First-principles data

With PBEsol on HSE06 geometries, we obtain for Lu on Hf's site next to Ti on Hf's site in monoclinic HfO2 (P21/c) (charge +1, spin 1, about C1 symmetry) a net spin magnetization summed over all Hf sites of -0.07 electrons, a net spin magnetization summed over all Lu sites of 0.01 electrons, a net spin magnetization summed over all O sites of 2.08 electrons and a net spin magnetization summed over all Ti sites of -0.03 electrons.